We ran B3LYP-D4/C-PCM on INT2 for Mo–O bond cleavage in MoO2(OH)-OMoO2OH (MoO3 cluster model) by aqueous HF2⁻ (1 further explicit water, etchant at 1 mol/L, a path on which the metal first binds the new group; at this point: with the bond whole and a new group other than water on the metal) and found that its molybdenum–oxygen separation along the bond to the leaving group is 1.983 Å.